P-for-Si substitution in the near-interface region of SiO2 on polar-oriented 4H-SiC, 2.3 Å into the amorphous SiO2 from interface 2, the C face, (000-1), of 4H-SiC against SiO2, at a site bonded to 1 C + 3 O
functional: HSE
remark: one site in one model; one charge is only metastable; its depth differs with its charge; this method missed its lab check; includes rebonding
vertical 0-to-+1 level measured from the valence band maximum of 4H-SiC: 0.02 eV
structural relaxation energy after vertical charging, q = 0 to q = +1: 4.14 eV
ΔQ = (Σ mi ΔR_i²)^½ between charge states +1 and 0: 7.8 amu^½ Å